Computed values

cleavage of the Ta–O bond by H2SO4 in water for the TaO(OH)2-OTaO(OH)2 cluster model of Ta2O5, 3 further explicit waters, etchant at 1 mol/L, its parts already together, a path on which the metal first binds the new group / ωB97M-V/SMD//B3LYP-D4 (remark: this method missed its lab check; includes the metal's uptake of water; the metal may hold too few waters; forms with a further bridge, which can be much lower, were left out) / E_elec(RC) rel. to isolated reactants: -174.6 kJ mol⁻¹ / electronic energy of the first transition state (Ta–O bond formation with hydrogen transfer) with respect to the isolated reactants: -165.7 kJ mol⁻¹ / first-intermediate electronic energy (after the metal binds a new group other than water, before bond cleavage) referenced to the reactants at infinite separation: -215.9 kJ mol⁻¹ / electronic energy of TS2 (H transfer) relative to the separated reactants: -169.9 kJ mol⁻¹ / electronic energy ΔE of intermediate 2 measured from the isolated reactants, with the bond retained and a new non-aqua ligand on the metal: -190.1 kJ mol⁻¹ / electronic energy of the hydrogen-transfer transition state (TS3) referenced to the infinitely separated reactants: -161.1 kJ mol⁻¹
H3PO4-assisted reaction of H2O with Si(OSiH3)3-F (a fluorinated SiO2 model cluster) that breaks the Si-F bond in aqueous solution, 3 further explicit waters, etchant at 1 mol/L, associative path / ωB97M-V/SMD//B3LYP-D4 (remark: this method missed its lab check) / E_elec(RC) rel. to isolated reactants: -34.7 kJ mol⁻¹ / ΔE‡_el (separated reactants → TS1, Si-O bond formation): -13.2 kJ mol⁻¹ / ΔEel (separated reactants → INT1 adduct): -23.3 kJ mol⁻¹ / electronic energy of TS2 (H transfer) relative to the separated reactants: -5.3 kJ mol⁻¹ / electronic energy of TS3 (Si–F bond cleavage and H transfer) relative to separated reactants: 3.2 kJ mol⁻¹ / electronic energy of the exit-channel complex relative to the separated-reactant asymptote: -23.0 kJ mol⁻¹
Si etch reaction in which OH⁻(aq) accompanied by N(CH3)4⁺(aq) cleaves the Si-Si bond of the model cluster SiH(SiH3)2-SiH3, 3 further explicit waters, etchant at 1 mol/L, its parts already together, associative path / ωB97M-V/SMD//B3LYP-D4 (remark: this method missed its lab check) / E_elec(RC) rel. to isolated reactants: -25.6 kJ mol⁻¹ / ΔE‡_el (separated reactants → TS1, Si-O bond formation): -16.9 kJ mol⁻¹ / ΔEel (separated reactants → INT1 adduct): -35.9 kJ mol⁻¹ / electronic energy of TS2 (Si–Si bond cleavage) relative to separated reactants: -12.9 kJ mol⁻¹ / ΔE_elec of INT2 (bond broken, new group on the center) vs. separated reactants: -21.1 kJ mol⁻¹ / electronic energy of the hydrogen-transfer transition state (TS3) referenced to the infinitely separated reactants: -13.3 kJ mol⁻¹
Si-N bond breaking by acid hydrolysis (H3O⁺ in water, Si3N4 cluster model Si(NH2)F2-N(SiH3)2), 3 further explicit waters, etchant at 1 mol/L, associative path / ωB97M-V/SMD//B3LYP-D4 (remark: this method missed its lab check) / E_elec(RC) rel. to isolated reactants: -36.4 kJ mol⁻¹ / ΔE‡_el (separated reactants → TS1, Si-O bond formation): -37.1 kJ mol⁻¹ / ΔEel (separated reactants → INT1 adduct): -76.3 kJ mol⁻¹ / electronic energy of TS2 (H transfer) relative to the separated reactants: -73.7 kJ mol⁻¹ / electronic energy ΔE of intermediate 2 (adduct) referenced to the free reactants: -86.7 kJ mol⁻¹ / electronic energy of the hydrogen-transfer transition state (TS3) referenced to the infinitely separated reactants: -52.7 kJ mol⁻¹